With PBE, we obtain for a neutral N vacancy defect (VN) (next to 1 In, 3 Sc and 2 Y) in InN₄Sc₂Y (space group I4̄m2) (32-atom supercell) (remark: doubtful) a net spin moment of the cell of 0.195 μB and a largest spin moment on one atom of 0.021 μB. With PBEsol, we obtain for AuIn₄ (110) (space group Ccce) (8.3 Å thin film) a computed band gap of 0.00 eV. Calculations on a Pb atom occupying a Bi lattice site (PbBi) in Au₄BiSn (space group R3) (1 out of 4) with PBE yield a lattice constant a of 5.654 Å, a lattice constant c of 14.07 Å, a mean distance from the doped site to its 16 nearest neighbours of 3.386 Å and a change in volume per atom of -0.013 %. Calculations on C₃Si₅ (space group Cm) with PBE+D3(BJ) yield a density of states within about 0.2 eV of the Fermi level of 0.120 states/eV per atom.